DFT results

a shorted capacitor of polar (Pca21) Hf0.5Zr0.5O2 (001) between Ti-ended TiN(111) electrodes (8 cation planes thick, ordered alloy, rock-salt TiN strained to fit the film, abrupt single-domain model, polarization counted from cubic fluorite, with Al in place of the metal of the electrode's first plane at its top interface, polarized toward the top interface, at the interface that the polarization points away from) was studied in r2SCAN+rVV10 (remark: not checked against measurements; the film became distorted at an interface), where its number of contacts per unit area between film O and electrode Ti atoms equals 22.7 per nm², its shortest O(film)–Ti(electrode) distance equals 2.05 Å, its average length of interfacial contacts between O atoms of the film and Ti atoms of the electrode equals 2.15 Å, its number of contacts per unit area between film Zr and electrode Ti atoms equals 13.9 per nm², its shortest Zr(film)–Ti(electrode) distance equals 2.89 Å and its average length of interfacial contacts between Zr atoms of the film and Ti atoms of the electrode equals 3.46 Å. a shorted capacitor of polar (Pca21) Hf0.5Zr0.5O2 (001) on Ti-ended TiN(111) and under RuAl(110) (8 cation planes thick, ordered alloy, rock-salt TiN and CsCl-type RuAl strained to fit the film, abrupt single-domain model, polarization counted from cubic fluorite, polarized toward the top interface, at the interface that the polarization points away from) was studied in r2SCAN+rVV10 (remark: not checked against measurements), where its number of contacts per unit area between film O and electrode Ti atoms equals 22.7 per nm², its shortest O(film)–Ti(electrode) distance equals 2.07 Å, its average length of interfacial contacts between O atoms of the film and Ti atoms of the electrode equals 2.15 Å, its number of contacts per unit area between film Zr and electrode Ti atoms equals 12.6 per nm², its shortest Zr(film)–Ti(electrode) distance equals 2.94 Å and its average length of interfacial contacts between Zr atoms of the film and Ti atoms of the electrode equals 3.44 Å.